First-principles data

ordered AgAlTe0.5Se1.5 [Pm, #6]; PET-MAD-S 1.6 (machine-learned potential); transverse elastic wave velocity in the polycrystal 1.643 km s⁻¹; Debye characteristic temperature from elastic data 184.9 K
InAl2P2Sb [Cm, #8]; DFT (PBEsol); transverse elastic wave velocity in the polycrystal 2.968 km s⁻¹; Debye characteristic temperature from elastic data 338.4 K
Sc2AlN3 [Pmmn, #59]; r2SCAN meta-GGA; transverse elastic wave velocity in the polycrystal 6.172 km s⁻¹; Debye characteristic temperature from elastic data 929.8 K
BaAlGa2Si [I4mm, #107]; HSE06 hybrid DFT; transverse elastic wave velocity in the polycrystal 2.612 km s⁻¹; Debye characteristic temperature from elastic data 307.0 K
TaWCu2 [Pm, #6]; HSE06 hybrid DFT; transverse elastic wave velocity in the polycrystal 1.846 km s⁻¹; Debye characteristic temperature from elastic data 255.2 K
VWRhPt [Pmmm, #47]; HSE06 hybrid DFT; transverse elastic wave velocity in the polycrystal 3.309 km s⁻¹; Debye characteristic temperature from elastic data 453.1 K
Ta4Nb4CoRu [Cmmm, #65]; PET-OMat-S (machine-learned potential); transverse elastic wave velocity in the polycrystal 2.062 km s⁻¹; Debye characteristic temperature from elastic data 269.3 K
Ag2CdVTe4 [I-42m, #121]; DFT (PBEsol); transverse elastic wave velocity in the polycrystal 1.240 km s⁻¹; Debye characteristic temperature from elastic data 134.0 K
InTiF5 [Imm2]; DFT (PBEsol); transverse elastic wave velocity in the polycrystal 1.387 km s⁻¹; Debye characteristic temperature from elastic data 175.3 K
ordered K0.5Na0.5Mg0.75Zn0.25P [Fmm2, #42]; DFT (PBEsol); transverse elastic wave velocity in the polycrystal 2.866 km s⁻¹; Debye characteristic temperature from elastic data 336.9 K
ordered K1.5Rb0.5LiBi [Pm, #6]; MACE-MPA-0 (machine-learned potential); transverse elastic wave velocity in the polycrystal 1.388 km s⁻¹; Debye characteristic temperature from elastic data 136.5 K
CoNi2Pt3Cu6 [C2/m, #12]; EAM (force field); transverse elastic wave velocity in the polycrystal 1.950 km s⁻¹; Debye characteristic temperature from elastic data 284.2 K
MgCo3Mn6O16 [P3m1, #156]; DFT (PBEsol) (remark: not the ground state); transverse elastic wave velocity in the polycrystal 3.656 km s⁻¹; Debye characteristic temperature from elastic data 568.0 K
CuRuCo4Ni4 [P2/m, #10]; MACE-MPA-0 (machine-learned potential); transverse elastic wave velocity in the polycrystal 3.207 km s⁻¹; Debye characteristic temperature from elastic data 473.2 K
AlInWO6 [P312, #149]; DFT-LDA; transverse elastic wave velocity in the polycrystal 4.218 km s⁻¹; Debye characteristic temperature from elastic data 641.6 K; hole conductivity effective mass (directional harmonic mean) 0.906 m₀
YAgSSe [Cmm2]; DFT (PBEsol); transverse elastic wave velocity in the polycrystal 2.292 km s⁻¹; Debye characteristic temperature from elastic data 271.2 K
ordered Sn0.5Ge0.5Te1.25Se0.75 [P1, #1]; PET-MAD-S 1.6 (machine-learned potential); transverse elastic wave velocity in the polycrystal 1.406 km s⁻¹; Debye characteristic temperature from elastic data 144.2 K
Co6Zn3Si2Ge [Cmmm, #65]; MACE-MPA-0 (machine-learned potential); transverse elastic wave velocity in the polycrystal 3.009 km s⁻¹; Debye characteristic temperature from elastic data 445.5 K
SrSn5Te6 [C2/m]; DFT (PBEsol); transverse elastic wave velocity in the polycrystal 2.015 km s⁻¹; Debye characteristic temperature from elastic data 209.7 K
ordered Sr0.5Ca0.5AuP [Imm2, #44]; DFT (PBEsol); transverse elastic wave velocity in the polycrystal 2.239 km s⁻¹; Debye characteristic temperature from elastic data 267.6 K
MgHgSn2AsP3 [P1]; MACE-MPA-0 (machine-learned potential); transverse elastic wave velocity in the polycrystal 1.886 km s⁻¹; Debye characteristic temperature from elastic data 212.8 K
K2AuBr2Cl2 [Cmmm]; DFT (PBEsol); transverse elastic wave velocity in the polycrystal 1.344 km s⁻¹; Debye characteristic temperature from elastic data 142.1 K
LaTi2Mn3 [P4/mmm]; DFT (PBEsol); transverse elastic wave velocity in the polycrystal 2.164 km s⁻¹; Debye characteristic temperature from elastic data 288.9 K
Zr3CuAu2Ga3Sn3 [P-1, #2]; MACE-MPA-0 (machine-learned potential); transverse elastic wave velocity in the polycrystal 2.045 km s⁻¹; Debye characteristic temperature from elastic data 254.9 K
TaNbMo [I4/mmm, #139]; SevenNet-0 (machine-learned potential); transverse elastic wave velocity in the polycrystal 1.407 km s⁻¹; Debye characteristic temperature from elastic data 183.9 K
ordered AlP0.75As0.25 [P-4m2, #115]; HSE06 hybrid DFT; transverse elastic wave velocity in the polycrystal 4.274 km s⁻¹; Debye characteristic temperature from elastic data 512.5 K
ordered Mg0.25Hg0.5Zn0.25Te [Pmm2, #25]; HSE12; transverse elastic wave velocity in the polycrystal 1.646 km s⁻¹; Debye characteristic temperature from elastic data 171.0 K
Nb2CuAg3 [P-6m2, #187]; MACE-MPA-0 (machine-learned potential); transverse elastic wave velocity in the polycrystal 2.055 km s⁻¹; Debye characteristic temperature from elastic data 269.9 K
In2PSb [C2/m]; DFT-LDA; transverse elastic wave velocity in the polycrystal 1.941 km s⁻¹; Debye characteristic temperature from elastic data 226.8 K
Be2Ge2P3As [C2]; DFT (PBEsol); transverse elastic wave velocity in the polycrystal 4.017 km s⁻¹; Debye characteristic temperature from elastic data 506.2 K
NbZn2 [I4/mmm, #139]; HSE03; transverse elastic wave velocity in the polycrystal 2.875 km s⁻¹; Debye characteristic temperature from elastic data 382.6 K
Cs2Y2CaMgSe6 [Amm2]; DFT (PBEsol); transverse elastic wave velocity in the polycrystal 1.699 km s⁻¹; Debye characteristic temperature from elastic data 177.2 K